Formula  Space group  Method  Result
MoTiSi  Pnma  DFT (r2SCAN)  average partial charge on titanium by Bader partitioning 1.32 e; average partial charge on molybdenum by Bader partitioning -0.17 e; average partial charge on silicon by Bader partitioning -1.16 e
InPt₂Ca₂  C2/c  DFT (r2SCAN)  average partial charge on calcium by Bader partitioning 1.40 e; average partial charge on platinum by Bader partitioning -1.39 e; average partial charge on indium by Bader partitioning -0.01 e
cubic perovskite TaSrO₃  -  DFT (r2SCAN)  average partial charge on strontium by Bader partitioning 1.62 e; average partial charge on tantalum by Bader partitioning 2.60 e; average partial charge on oxygen by Bader partitioning -1.41 e
Zn₃PBr₂F  Pm  r2SCAN+rVV10  average partial charge on zinc by Bader partitioning 0.91 e; average partial charge on phosphorus by Bader partitioning -0.86 e; average partial charge on bromine by Bader partitioning -0.56 e; average partial charge on fluorine by Bader partitioning -0.76 e
potassium hexafluororuthenate(V) (KRuF₆)  R3̄m  DFT (r2SCAN)  average partial charge on potassium by Bader partitioning 0.93 e; average partial charge on ruthenium by Bader partitioning 2.54 e; average partial charge on fluorine by Bader partitioning -0.58 e
Pt₅CoNb₂  Amm2  DFT (r2SCAN)  average partial charge on niobium by Bader partitioning 1.64 e; average partial charge on cobalt by Bader partitioning 0.28 e; average partial charge on platinum by Bader partitioning -0.71 e
Cu₂EuCa₂O₄Cl₂  I4/mmm  r2SCAN+U  average partial charge on calcium by Bader partitioning 1.61 e; average partial charge on europium by Bader partitioning 1.86 e; average partial charge on copper by Bader partitioning 0.91 e; average partial charge on oxygen by Bader partitioning -1.31 e; average partial charge on chlorine by Bader partitioning -0.82 e
AmSi2  I41/amd  DFT (r2SCAN)  average partial charge on americium by Bader partitioning 1.16 e; average partial charge on silicon by Bader partitioning -0.58 e
calcium pyrophosphate (Ca₂P₂O₇)  P2₁/c  DFT (r2SCAN)  average partial charge on calcium by Bader partitioning 1.67 e; average partial charge on phosphorus by Bader partitioning 3.87 e; average partial charge on oxygen by Bader partitioning -1.59 e
Y₆SiS₄  Cmcm  DFT (r2SCAN)  average partial charge on yttrium by Bader partitioning 1.55 e; average partial charge on silicon by Bader partitioning -2.45 e; average partial charge on sulfur by Bader partitioning -1.71 e
Cu₃PtLa₄  Pmm2  DFT (r2SCAN)  average partial charge on lanthanum by Bader partitioning 1.25 e; average partial charge on platinum by Bader partitioning -1.74 e; average partial charge on copper by Bader partitioning -1.08 e
NaSbTe₂  R3̄m  r2SCAN+rVV10  average partial charge on sodium by Bader partitioning 0.84 e; average partial charge on antimony by Bader partitioning 0.73 e; average partial charge on tellurium by Bader partitioning -0.78 e
Cu₁₀SrBa  Pmmm  DFT (r2SCAN)  average partial charge on barium by Bader partitioning 1.16 e; average partial charge on strontium by Bader partitioning 1.34 e; average partial charge on copper by Bader partitioning -0.25 e
HfCu₂Bi₂O₄S₂  I4/mmm  DFT (r2SCAN)  average partial charge on bismuth by Bader partitioning 1.83 e; average partial charge on copper by Bader partitioning 0.46 e; average partial charge on hafnium by Bader partitioning 2.77 e; average partial charge on oxygen by Bader partitioning -1.32 e; average partial charge on sulfur by Bader partitioning -1.04 e
Sn₂PaNa₃Se₆  C2/m  r2SCAN+rVV10  average partial charge on sodium by Bader partitioning 0.86 e; average partial charge on protactinium by Bader partitioning 2.14 e; average partial charge on tin by Bader partitioning 0.98 e; average partial charge on selenium by Bader partitioning -1.11 e
Sc₃Ge  P4₂/n  DFT (r2SCAN)  average partial charge on scandium by Bader partitioning 0.86 e; average partial charge on germanium by Bader partitioning -2.58 e
SeBr₂Cl₃F₆  C2/m  r2SCAN+rVV10  average partial charge on selenium by Bader partitioning 3.50 e; average partial charge on bromine by Bader partitioning 0.27 e; average partial charge on chlorine by Bader partitioning -0.16 e; average partial charge on fluorine by Bader partitioning -0.59 e
vanadium (V)  Fddd  DFT (r2SCAN)  average partial charge on vanadium by Bader partitioning 0.00 e
Al₂Pt₅Pd₅  C2/m  DFT (r2SCAN)  average partial charge on palladium by Bader partitioning -0.19 e; average partial charge on platinum by Bader partitioning -0.66 e; average partial charge on aluminum by Bader partitioning 2.13 e
GaNbZr₂  P4/mmm  DFT (r2SCAN)  average partial charge on zirconium by Bader partitioning 0.91 e; average partial charge on niobium by Bader partitioning -0.63 e; average partial charge on gallium by Bader partitioning -1.20 e
C18H12Br2F4N2  P-1  r2SCAN+rVV10  average partial charge on carbon by Bader partitioning 0.25 e; average partial charge on hydrogen by Bader partitioning 0.05 e; average partial charge on nitrogen by Bader partitioning -1.29 e; average partial charge on bromine by Bader partitioning 0.06 e; average partial charge on fluorine by Bader partitioning -0.68 e
Cu₃Nd₃Sb₄  I4̄3d  DFT (r2SCAN)  average partial charge on neodymium by Bader partitioning 1.56 e; average partial charge on copper by Bader partitioning -0.40 e; average partial charge on antimony by Bader partitioning -0.87 e
Ga₃Au₄PdLa₂  P4̄m2  DFT (r2SCAN)  average partial charge on lanthanum by Bader partitioning 1.68 e; average partial charge on palladium by Bader partitioning -0.40 e; average partial charge on gold by Bader partitioning -0.99 e; average partial charge on gallium by Bader partitioning 0.33 e
C11H14N2O4  P-1  r2SCAN+rVV10  average partial charge on carbon by Bader partitioning 0.16 e; average partial charge on hydrogen by Bader partitioning 0.12 e; average partial charge on oxygen by Bader partitioning -0.75 e; average partial charge on nitrogen by Bader partitioning -0.19 e